Simulation summary

formula	case	method	remark	result
alpha-quartz SiO2	fluorine atom occupying an oxygen lattice site complexed with a magnesium atom occupying a silicon lattice site, charge 0, spin 1/2, about C1 symmetry, nucleus: O with 2 Si at 1.60 to 1.63 Å, 2.54 Å from the atom with the most spin	r²SCAN on HSE06 geometries	HSE06, which gave the structure, may spread the hole too far; in a test radical the isotropic part was over 25% off the all-electron value	a_iso(¹⁷O) -4.03 MHz; ¹⁷O anisotropic hfi parameter (A∥ − a)/2 -9.62 MHz
monoclinic HfO2	cobalt at an interstitial site, charge +1, spin 1, about Ci symmetry, nucleus: O with 4 Hf at 2.16 to 2.26 Å, 3.1 Å from the atom with the most spin, mean of 2 alike	r²SCAN on HSE06 geometries	in a test radical the isotropic part was over 25% off the all-electron value	a_iso(¹⁷O) 0.77 MHz; ¹⁷O anisotropic hfi parameter (A∥ − a)/2 -0.26 MHz
alpha-Al2O3	silicon atom occupying an aluminum lattice site complexed with hydrogen at an interstitial site, charge +1, spin 1/2, about C1 symmetry, nucleus: O with 1 Si at 1.84 Å, 3 Al at 1.91 to 2.01 Å and 1 H at 2.06 Å, 2.06 Å from the atom with the most spin	PBEsol on HSE06 geometries	this charge is never the stable one	a_iso(¹⁷O) -41.9 MHz; ¹⁷O anisotropic hfi parameter (A∥ − a)/2 -7.73 MHz; Voronoi atomic spin population ρ 0.045 electrons